DFT results

1. orthorhombic ZnGeN₂ (Pna2₁, #33): hybrid DFT (HSE06) lattice contribution to the thermal conductivity at 300 K, maximum over all directions (Boltzmann transport, HSE06) 66.36 W/(m K)